Compound & Space group & System & Functional & Remark & Surface energy [J/m2] \\
\hline
tetragonal Ba2Cu3BiO6 & No. 123 & (101)-oriented surface, 7.3 Å film & MACE-MPA-0 (machine-learned potential) & - & 0.60 \\
monoclinic CsThS2F & No. 11 & (010)-oriented surface, 10.4 Å film & SOGGA & - & 0.69 \\
tetragonal Ca4InSb & No. 123 & (101)-oriented surface, 8.6 Å film & GGA-PBEsol & - & 0.48 \\
NbRhNi & Amm2 & (100) surface, 13.5 Å film & HSE & doubtful: it includes the strain energy of another functional's geometry & 2.46 \\
tetragonal EuRh2Ge2 & No. 139 & (100)-oriented surface, 6.2 Å film & HSEsol & doubtful: it includes the strain energy of another functional's geometry & 1.63 \\
orthorhombic Ir2Ni & No. 71 & (001)-oriented surface, 11.7 Å film & GGA-PBEsol & - & 3.79 \\
tetragonal Zn2InAl2 & No. 139 & (100)-oriented surface, 5.9 Å film & LDA & doubtful: it includes the strain energy of another functional's geometry & 0.98 \\
orthorhombic TaNiB & No. 63 & (001)-oriented surface, 6.1 Å film & WC & doubtful: it includes the strain energy of another functional's geometry & 3.44 \\
tetragonal Ti2NbZn & No. 139 & (100)-oriented surface, 7.9 Å film & r²SCAN+SOC & - & 2.01 \\
ScAu2Si & Cmcm & (001) surface, 13.9 Å film & MACE-MPA-0 (machine-learned potential) & - & 1.34 \\
monoclinic SrAgVTe3 & No. 11 & (010)-oriented surface, 4.2 Å film & GGA-PBEsol & - & 0.41 \\
monoclinic V9Ir & No. 12 & (110)-oriented surface, 7.9 Å film & GGA-PBEsol & - & 3.13 \\
monoclinic CaLa2Ni4Ga2 & No. 12 & (001)-oriented surface, 8.0 Å film & GGA-PBEsol & - & 1.15 \\
monoclinic Y6PSe3S2 & No. 12 & (010)-oriented surface, 5.9 Å film & GGA-PBEsol & - & 1.07 \\
orthorhombic B2NP & No. 26 & (110)-oriented surface, 5.0 Å film & GGA-PBEsol & - & 0.14 \\
rhombohedral YNiAl4Ge2 & No. 166 & (11-20)-oriented surface, 6.1 Å film & HSE & doubtful: it includes the strain energy of another functional's geometry & 1.36 \\
TiPd4 & I4/m & (001) surface, 5.8 Å film & LDA & doubtful: it includes the strain energy of another functional's geometry & 2.25 \\
tetragonal V2PtSi2 & No. 127 & (100)-oriented surface, 9.3 Å film & r²SCAN & - & 2.34 \\
tetragonal Sc6C2Bi3 & No. 139 & (101)-oriented surface, 8.7 Å film & r²SCAN+SOC & doubtful: it includes the strain energy of another functional's geometry & 0.99 \\
monoclinic Hf4NO & No. 14 & (001)-oriented surface, 14.0 Å film & HSE & doubtful: it includes the strain energy of another functional's geometry & 2.70 \\
orthorhombic Co3Ni & No. 59 & (100)-oriented surface, 4.0 Å film & PBEsol+SOC & - & 2.46 \\
trigonal SrCaAu2Ga2 & No. 164 & (11-20)-oriented surface, 9.1 Å film & GGA-PBEsol & - & 0.96 \\
rhombohedral SrMg2Pt & No. 160 & (11-20)-oriented surface, 13.8 Å film & LDA & doubtful: it includes the strain energy of another functional's geometry & 0.82 \\
In3Al2N2P3 & Imm2 & (010) surface, 7.7 Å film & WC & doubtful: it includes the strain energy of another functional's geometry & 0.99 \\